DFT results

When HfNb11 in No. 65 is calculated with DFT-r2SCAN, the width of the photon-energy range with hyperbolic dispersion is 0.00 eV and the mean interband ε″ (800–2500 nm) is 33.